Simulation summary

According to r²SCAN, rock-salt CsCl (Fm3̄m) has a r2SCAN band gap without spin-orbit coupling of 5.57 eV. In the lab, CsCl (Pm-3m) shows a band gap of 8.2 eV.
At the r²SCAN level, Co1 S1 Se1 (P2₁3) shows a ħω_p of 2.32 eV, a √⟨v_F²⟩ of 3.20 ×10⁵ m/s, a λ × ρ_0 of 33.7 ×10⁻¹⁶ Ω m² and a transport spin polarization of 100 %.
At the r2SCAN+rVV10 shifted to the HSE06 gap level, Cs1 Ge1 S4 Sm1 (P2₁2₁2₁) (remark: 4f levels left out) shows an absorption threshold for vertical transitions at α = 1 μm⁻¹ of 3.66 eV, a theoretical offset of the absorption onset above the band gap of 0.21 eV, an absorption threshold for vertical transitions at α = 10 μm⁻¹ of 4.18 eV, a coefficient of direct absorption for 589 nm light of 0.00 per μm and an ideal solar cell efficiency for a 0.5 μm thick absorber with direct absorption only of 0.7 %.
At the r²SCAN level, Mg2 O5 S1 (C2/m) shows an electron occupation of the 3p subshell per sulfur atom of 1.2, an occupied S 3p band centre relative to the VBM of -6.98 eV, an electron occupation of the 2p subshell per oxygen atom of 5.1 and an occupied O 2p band centre relative to the VBM of -2.99 eV.
According to r²SCAN, Ga3 Sb1 Ti12 (Pmmm) has a V/N of 16.7 Å³/atom.
At the r²SCAN level, Cu2 Mg4 Pt1 (R3̄m) shows an ε_2 at 3 eV excluding the intraband (Drude) term of 7.0 and an ε_2 at 5 eV excluding the intraband (Drude) term of 4.2.
At the r²SCAN level, Co2 Si2 Y1 (I4/mmm) shows a hyperbolic bandwidth of 0.00 eV and a mean imaginary part of the interband dielectric function from 800 to 2500 nm of 31.
According to r²SCAN, Rh4 Sc1 Si2 (Pnma) has a Bader volume averaged over Sc sites of 9.9 Å^3, a Bader volume averaged over Rh sites of 17.1 Å^3 and a Bader volume averaged over Si sites of 10.1 Å^3.
At the r²SCAN level, La2IrCu (P4/mmm) shows an average Bader charge of La of 1.35 e, an average Bader charge of Ir of -1.67 e and an average Bader charge of Cu of -1.03 e.
At the r2SCAN + SOC level, Ge2 P2 S6 (P2₁/c) shows a spin splitting of the valence band of 0.00 meV, a VB spin-splitting coefficient α of 0.00 eV Å, a conduction-band spin splitting Δ_c of 0.00 meV and a CB spin-splitting coefficient α of 0.00 eV Å.
According to r²SCAN, Mg1 Sc1 Y1 (I4mm) has a magnetization M of 0.36 μB/atom.
According to r²SCAN, In1 Pt9 Sc2 (P4/mmm) has a bare conduction-electron plasma energy E_p of 4.24 eV, a lowest principal unscreened plasma frequency of 3.87 eV, an energy of the lowest-lying plasmon of 23.90 eV, a solar absorptance of an opaque sample of 40 %, a daylight transmittance of a 10 nm film of 11 % and a hyperbolic bandwidth of 0.00 eV.
According to r2SCAN+U+rVV10, Cl6 Ni1 U1 (C2/m) has a theoretical bandgap of 0.99 eV.
At the r2SCAN+U level, Li2CuCl4 (C2/m) shows a distance between the nearest copper and chlorine atoms of 2.30 Å and a distance between the nearest lithium and chlorine atoms of 2.49 Å.
At the r2SCAN+rVV10 shifted to the HSE06 gap level, Cl4 Cs1 Nb1 O1 (C2) shows an absorption threshold for vertical transitions at α = 1 μm⁻¹ of 3.85 eV, a theoretical offset of the absorption onset above the band gap of 0.13 eV, an absorption threshold for vertical transitions at α = 10 μm⁻¹ of 3.90 eV, a coefficient of direct absorption for 589 nm light of 0.00 per μm and an ideal solar cell efficiency for a 0.5 μm thick absorber with direct absorption only of 0.2 %.
At the HSE level, Ag3 Te8 Y3 Zr1 (R3̄m) shows a theoretical minimum vertical gap between the valence and conduction bands of 1.16 eV, a theoretical band gap including spin-orbit coupling of 0.68 eV and a theoretical min. direct gap (incl. SOC) of 0.87 eV.